First-principles data

cuprous aluminum tetrachloride (space group I-4) by SOGGA => lowest optical phonon at the zone centre (negative if imaginary) 56.90 cm⁻¹
Zn8S3SeTe4 (space group P3m1) by PBEsol => lowest optical phonon at the zone centre (negative if imaginary) 22.96 cm⁻¹, mean lattice thermal conductivity at 300 K 7.562 W/(m K), lattice thermal conductivity across the c axis at 300 K 8.043 W/(m K), lattice thermal conductivity along the c axis at 300 K 6.598 W/(m K), mean lattice thermal conductivity at 300 K with a single isotope of each element 7.824 W/(m K)
ordered InTe₀.₅Se₀.₅ (space group Cm), +1% strain applied along the [010] axis by HSE06+D3 => lowest optical phonon at the zone centre (negative if imaginary) 61.00 cm⁻¹
ordered Ti₂.₅Hf₀.₅Sb (space group P-4m2) by PBEsol => lowest optical phonon at the zone centre (negative if imaginary) 89.10 cm⁻¹
C2 N2 Nb3 Ti1 (space group I4/mmm) by PET-MAD-S 1.6 (machine-learned potential) => lowest optical phonon at the zone centre (negative if imaginary) 57.60 cm⁻¹
Nb4W3Mo2 (space group P-3m1) by HSE06 => lowest optical phonon at the zone centre (negative if imaginary) 113.2 cm⁻¹
BaCu3O4 (space group Cmmm), +3% biaxial strain in the (010) plane by PET-OMat-S (machine-learned potential) => lowest optical phonon at the zone centre (negative if imaginary) 85.15 cm⁻¹
S4 Se2 Sn3 (space group C2/m), -1.5% strain applied along the [010] axis by rVV10 => lowest optical phonon at the zone centre (negative if imaginary) 43.79 cm⁻¹
Au1 Pt1 Ti1 (space group P4/nmm) by MACE-MPA-0 (machine-learned potential) => lowest optical phonon at the zone centre (negative if imaginary) 66.36 cm⁻¹
Cl1 Hf1 S2 Tl1 (space group P2₁/m), +1.5% strain applied along the [010] axis by PBEsol => lowest optical phonon at the zone centre (negative if imaginary) 26.62 cm⁻¹
Sc2TiRh3 (space group Cmmm) by MACE-MPA-0 (machine-learned potential) => lowest optical phonon at the zone centre (negative if imaginary) 95.63 cm⁻¹
CsPSSe2 (space group Immm), +0.8% uniaxial strain along [100] by r2SCAN => lowest optical phonon at the zone centre (negative if imaginary) 28.17 cm⁻¹
V5Si (space group Cmmm), at 4.5 GPa by r2SCAN => lowest optical phonon at the zone centre (negative if imaginary) 148.7 cm⁻¹
Al3 Ni4 W1 (space group I4/mmm) by r2SCAN => lowest optical phonon at the zone centre (negative if imaginary) 81.23 cm⁻¹
Bi2 Pd1 Pt2 (space group R-3m) by HSE06 => lowest optical phonon at the zone centre (negative if imaginary) 75.58 cm⁻¹
Ag1 Al1 Hg2 S1 Se3 (space group Cm) by PBEsol => lowest optical phonon at the zone centre (negative if imaginary) 22.41 cm⁻¹